CdSnGeAsP [No. 109]
functional: r2SCAN+rVV10
heat of formation: -0.05 eV/atom

intermetallic Cu₂ZrSn [No. 194]
functional: r2SCAN
heat of formation: -0.31 eV/atom

aluminum zirconium nitride AlZr₄N₃ [No. 221]
functional: r2SCAN
crystallographic density Dx: 6.38 g/cm³
energy above the convex hull of competing phases: 618 meV/atom
atomization energy per atom: 6.08 eV/atom
DOS at EF: 0.31 per eV per atom

intermetallic MnCo₅ [No. 189]
functional: r2SCAN
crystallographic density Dx: 8.60 g/cm³
energy above the convex hull of competing phases: 160 meV/atom
atomization energy per atom: 4.39 eV/atom
DOS at EF: 0.71 per eV per atom

lanthanum rhenium oxide La₃Re₂O₁₀ [No. 12]
functional: r2SCAN
remark: the magnetic order is undecided
maximum on-site magnetic moment: 0.16 Bohr magnetons
magnetisation μ0M: 0.00 T
ferromagnetic stabilization energy relative to the lowest competing magnetic order: -5 meV per magnetic atom

cesium protactinium selenide Cs₂PaSe₃ [No. 63]
functional: r2SCAN
atomic volume: 42.3 A^3/atom

scheelite-type rubidium periodate
functional: r2SCAN
bulk modulus: 23 GPa

zirconium molybdenum oxide Zr₂MoO₆ [No. 2]
functional: PBEsol+DMFT at 600 K, paramagnetic
max. local √⟨m_z²⟩ (DMFT): 2.18 Bohr magnetons
largest PM-state long-lived site magnetic moment along one axis calculated with DMFT: 1.82 Bohr magnetons
paramagnetic DFT+DMFT gap: 0.57 eV

barium gadolinium chloride BaGdCl₅ [No. 15]
functional: HSE06
calculated band gap: 5.23 eV

Ba2InSbO6 [Fm-3m]
functional: r2SCAN
atomic volume: 14.2 A^3/atom

intermetallic CuAuSn [No. 139]
functional: r2SCAN
calculated band gap: 0.00 eV

Li3TlCl6 [R3]
functional: HSE06
calculated band gap: 3.51 eV